DFT results

r²SCAN predicts that Rb$_{2}$LiSb in Cmcm has a maximum zone-centre vibrational frequency of the computational cell of 440.5 cm^-1.

r²SCAN gives Sr$_{4}$SnS$_{5}$ in R$\bar{3}$m a volume of 27.1 Å^3/atom.

PET-OMAD-S (machine-learned potential) gives Pb$_{3}$P$_{4}$ in P$\bar{4}$3m (remark: without LO-TO splitting) a maximum zone-center phonon frequency (no LO-TO splitting) of 255 cm^-1.

r²SCAN predicts that LaScO$_{2}$ in R$\bar{3}$m has a bulk elastic modulus of 105 GPa.

r2SCAN+D3(BJ)-ATM predicts that Sr$_{2}$ZrTiO$_{6}$ in C2/m has a formation enthalpy of -3.56 eV per atom.

LDA predicts that BaSiCl$_{6}$ in Fm$\bar{3}$m has a volume of 34.1 Å^3/atom.

r²SCAN predicts that Ba$_{2}$YAg$_{5}$S$_{6}$ in C2/m (-0.5% (010) biaxial strain) has a volume of 23.1 Å^3/atom.

HSE06 predicts that Pt$_{2}$Cu$_{5}$Ni in I4/mmm (+2% biaxial (100) strain at constant perpendicular cell length) has a calculated band gap of 0.00 eV.

LDA predicts that PbTa$_{2}$O$_{6}$ in P4/mmm has an elastic stiffness coefficient c$_{33}$ of 430.2 GPa, an elastic stiffness coefficient c$_{44}$ of 56.27 GPa, a Poisson's ratio from the Hill-averaged bulk and shear moduli of 0.318, a longitudinal sound speed in the polycrystalline material of 6.235 km/s, a transverse elastic wave velocity in the polycrystal of 3.224 km/s and a Debye temperature (elastic) of 451.2 K.

HSE06 predicts that SrCaAuSb in I-4m2 has a calculated band gap of 0.69 eV.

HSE06 predicts that TaPt$_{5}$ in C2/m (+1.5% (001) biaxial strain) has a calculated band gap of 0.00 eV.

PBEsol gives CsBeBrCl$_{2}$ in Cc (remark: without LO-TO splitting) a maximum zone-center phonon frequency (no LO-TO splitting) of 599 cm^-1.

LDA gives LiNbPtZn in F-43m an effective mass of electrons of 0.19 m₀.

PBEsol gives KBC in P6$_{3}$/mmc a lowest q = 0 optical phonon frequency ν$_{opt}$ (minus sign if imaginary) of 104.8 cm^-1.

r²SCAN gives In4N2PSb in P3m1 a lattice parameter a of 3.924 Å, a crystal density of 6.021 g/cm^3, an average nearest-neighbor distance of 2.339 Å and a min. In–1NN distance of 2.168 Å.

PBEsol gives ZnCd$_{4}$SSe$_{4}$ in Imm2 a formation enthalpy of -0.59 eV per atom.